Simulation summary

Calculations on a neutral Br vacancy in K2BrCl (space group P4/mmm) (32-atom cell) with PBE yield a net magnetic moment of the simulation cell (spin only) of 0.999 μ_B and a largest single-site spin moment (m_max) of 0.119 μ_B.
With WC, we obtain for a neutral vacant Br site in Li₆O₂ClBr (space group P4/mmm, tetragonal) (40-atom cell) a net magnetic moment of the simulation cell (spin only) of 1 μ_B and a largest single-site spin moment (m_max) of 0.076 μ_B.
Calculations on a Ge dopant on an Al site (site 1 of 3) in akdalaite (HAl₅O₈) (1 in 10) with PBE (remark: doubtful) yield a net magnetic moment of the simulation cell (spin only) of 0.125 μ_B and a largest single-site spin moment (m_max) of 0.025 μ_B.
Calculations on a P dopant on a S site (next to 2 Mg and 2 Zn) in ordered Mg₀.₂₅Zn₀.₇₅S (space group Pmm2, orthorhombic) (under +3% of biaxial strain in the (001) plane, 12.5% P) with RPBE (remark: doubtful) yield a net magnetic moment of the simulation cell (spin only) of 0.958 μ_B.
Calculations on an O dopant on a F site (site 5 of 5) in NaCoZr₂F₁₁ (space group C2/m, monoclinic) (9.09% O) with r2SCAN yield a net magnetic moment of the simulation cell (spin only) of 4 μ_B and a largest single-site spin moment (m_max) of 3.219 μ_B.
Calculations on C substituting for N in wurtzite InN (space group P63mc) (25% C) with LDA (remark: doubtful) yield a net magnetic moment of the simulation cell (spin only) of 0.112 μ_B and a largest single-site spin moment (m_max) of 0.027 μ_B.
With PBEsol+D3(BJ), we obtain for a neutral vacant As site in ilmenite-type LiAsO₃ (space group R3̄, rhombohedral) (40-atom cell) a net magnetic moment of the simulation cell (spin only) of 5 μ_B and a largest single-site spin moment (m_max) of 0.400 μ_B.
With PBEsol, we obtain for an O dopant on a N site (next to 6 Al) in ordered Al₀.₇₅Ga₀.₂₅N (space group Pm3̄m, cubic) (1 in 16) (remark: doubtful) a net magnetic moment of the simulation cell (spin only) of 0.329 μ_B and a largest single-site spin moment (m_max) of 0.023 μ_B.
Calculations on a neutral vacant N site (next to 3 Al and 1 In) in ScIn₃Al₂N₆ (space group P3m1, trigonal) (36-atom cell) with PBE (remark: doubtful) yield a net magnetic moment of the simulation cell (spin only) of 0.125 μ_B and a largest single-site spin moment (m_max) of 0.006 μ_B.
With LAK, we obtain for N substituting for O (next to 2 Mg and 2 Ti) in MgZrTiO5 (space group Amm2) (5% N) a net magnetic moment of the simulation cell (spin only) of 1 μ_B and a largest single-site spin moment (m_max) of 0.567 μ_B.
Calculations on a neutral vacant Zr site in ordered Hf₀.₅Zr₀.₅S₂ (space group P3̄m1, trigonal) (24-atom cell) with SCAN (remark: doubtful: the moment doesn't fit the electron count, so bands are partly filled on this k-mesh) yield a net magnetic moment of the simulation cell (spin only) of 3.778 μ_B and a largest single-site spin moment (m_max) of 0.409 μ_B.
Calculations on As substituting for Se in chalcopyrite AgGaSe2 (space group I-42d) (1 in 16) with r2SCAN yield a net magnetic moment of the simulation cell (spin only) of 0.997 μ_B and a largest single-site spin moment (m_max) of 0.232 μ_B.
With PBE, we obtain for a Sr dopant on a K site in KNO₃ (space group R3m, rhombohedral) (1 in 7) (remark: doubtful) a net magnetic moment of the simulation cell (spin only) of 0.469 μ_B and a largest single-site spin moment (m_max) of 0.044 μ_B.
Calculations on a P dopant on a S site in a sheet of MoSTe (8.33% P) with revPBE yield a net magnetic moment of the simulation cell (spin only) of 0.986 μ_B and a largest single-site spin moment (m_max) of 0.330 μ_B.
Calculations on a neutral vacant Nb site in Li₂TaNbO₆ (space group R3, rhombohedral) (40-atom cell) with PBE yield a net magnetic moment of the simulation cell (spin only) of 5 μ_B and a largest single-site spin moment (m_max) of 0.994 μ_B.
With vdW-DF-C09, we obtain for a P dopant on a S site (6-fold site) in CsFeS₂ (space group Imm2, orthorhombic) (1 in 16) a net magnetic moment of the simulation cell (spin only) of 1 μ_B and a largest single-site spin moment (m_max) of 2.937 μ_B.
With r2SCAN, we obtain for a neutral vacant Y site in YAlO₃ (space group Imma, orthorhombic) (40-atom cell) a net magnetic moment of the simulation cell (spin only) of 3 μ_B and a largest single-site spin moment (m_max) of 0.633 μ_B.
With r2SCAN, we obtain for a neutral Mn vacancy in MnPS3 (space group C2/m) (30-atom cell) a net magnetic moment of the simulation cell (spin only) of 3 μ_B and a largest single-site spin moment (m_max) of 4.364 μ_B.
Calculations on a neutral vacant N site (site 4 of 8) in ScB₇N₈ (space group Cm, monoclinic) (48-atom cell) with rev-vdW-DF2 (remark: doubtful) yield a net magnetic moment of the simulation cell (spin only) of 1 μ_B.
Calculations on a N dopant on an O site (5-fold site) in Sr₂CuTeO₆ (space group I4/m, tetragonal) (16.7% N) with PBEsol+D3 (remark: doubtful: the moment doesn't fit the electron count, so bands are partly filled on this k-mesh) yield a net magnetic moment of the simulation cell (spin only) of 1.844 μ_B and a largest single-site spin moment (m_max) of 0.559 μ_B.
With PBEsol, we obtain for a neutral vacant Na site (next to 1 Br and 5 Cl) in Na₆Cl₅Br (space group C2/m, monoclinic) (36-atom cell) a net magnetic moment of the simulation cell (spin only) of 0.994 μ_B and a largest single-site spin moment (m_max) of 0.230 μ_B.
With PBE, we obtain for Ge substituting for Al in GaAlO3 (space group R3c) (25% Ge) (remark: doubtful: the moment doesn't fit the electron count, so bands are partly filled on this k-mesh) a net magnetic moment of the simulation cell (spin only) of 0.611 μ_B and a largest single-site spin moment (m_max) of 0.171 μ_B.
With LDA, we obtain for a neutral Se-on-W antisite (site 2 of 3) in W₃MoSSe₇ (space group P3m1, trigonal) (36-atom cell) a net magnetic moment of the simulation cell (spin only) of 0.000 μ_B and a largest single-site spin moment (m_max) of 0.000 μ_B.
With r2SCAN, we obtain for a neutral F interstitial defect in orthorhombic CaH₂ (24-atom cell) a net magnetic moment of the simulation cell (spin only) of 1 μ_B and a largest single-site spin moment (m_max) of 0.087 μ_B.
With PBEsol, we obtain for a neutral F vacancy in HfZrN2F2 (space group P-4m2) (24-atom cell) a net magnetic moment of the simulation cell (spin only) of 1 μ_B and a largest single-site spin moment (m_max) of 0.106 μ_B.
Calculations on a W dopant on a Ti site in Ti₂CrN₃ (space group P3̄m1, trigonal) (25% W) with HSE06 yield a net magnetic moment of the simulation cell (spin only) of 4.891 μ_B and a largest single-site spin moment (m_max) of 2.772 μ_B.
With PBEsol, we obtain for a Si dopant on a Ga site in a sheet of GaSe (1 in 18) (remark: doubtful) a net magnetic moment of the simulation cell (spin only) of 0.492 μ_B and a largest single-site spin moment (m_max) of 0.026 μ_B.
With rev-vdW-DF2, we obtain for a neutral W interstitial in WO2 (space group P63/mmc) (24-atom cell) (remark: doubtful) a net magnetic moment of the simulation cell (spin only) of 0.361 μ_B and a largest single-site spin moment (m_max) of 0.593 μ_B.
Calculations on a neutral Al vacancy (next to 4 As) in Al3PAs2 (space group I-4m2) (30-atom cell) with RPBE (remark: doubtful: the moment doesn't fit the electron count, so bands are partly filled on this k-mesh) yield a net magnetic moment of the simulation cell (spin only) of 2.856 μ_B and a largest single-site spin moment (m_max) of 0.235 μ_B.
With LDA, we obtain for a P dopant on a C site (site 2 of 8) in TiSiC₂ (space group P3m1, trigonal) (1 in 24) (remark: doubtful) a net magnetic moment of the simulation cell (spin only) of 0.000 μ_B and a largest single-site spin moment (m_max) of 0.000 μ_B.
Calculations on a Cl dopant on an O site in tetragonal scheelite BiVO₄ (12.5% Cl) with r2SCAN yield a net magnetic moment of the simulation cell (spin only) of 1 μ_B.
Calculations on the neutral Rb self-interstitial in RbH (space group I4/mmm, tetragonal) (under -2% of biaxial strain in the (001) plane, 32-atom cell) with HSE06 (remark: doubtful) yield a net magnetic moment of the simulation cell (spin only) of 1 μ_B.